Simulation summary

C2/m As2Te3(201) on P63/mmc WS2(0001) by r²SCAN+rVV10 → W_sep 0.23 J/m², smallest cross-interface atomic separation 3.38 Å, dipole-induced potential shift at the interface -0.07 eV
P6/mmm YSi2(10-10) on I-42d ZnSnP2(100) by r²SCAN+rVV10 with HSE06 band edges (remark: this method failed a lab check: a barrier's change between two metals on one substrate) → n-type SBH 0.78 eV, p-type SBH 0.93 eV